DFT results

scalar-relativistic r²SCAN run on isolated system of one neutral beryllium atom and one neutral lead atom, sign convention: + for a positive Pb end, state: lowest found finished: electric dipole moment μ(r = 0.45 Å) = -0.24 D, electric dipole moment μ(r = 0.5 Å) = -0.30 D, electric dipole moment μ(r = 0.6 Å) = -1.03 D, electric dipole moment μ(r = 0.7 Å) = 0.41 D, electric dipole moment μ(r = 0.8 Å) = 0.97 D, electric dipole moment μ(r = 0.9 Å) = 1.30 D
HSE06 on r²SCAN geometries run on amorphous 2:2:1 indium-gallium-zinc oxide, In atom (bonded to 5 O; to 4 O without the defect; 2.86 Å from the defect) at interstitial H (charge -1; as a hydroxyl; nearest metals Ga at 2.3 Å, Ga at 2.8 Å, In at 2.9 Å, Zn at 2.9 Å and In at 3.3 Å) (remark: such values missed their lab check, which had only other elements; a learned potential made the glass; metals trap two of the electrons, and in HSE06 such forms are almost never as stable as charge +1; includes a lasting rearrangement of the glass) finished: C_Q (e²qQ/h) of ¹¹⁵In = -226 MHz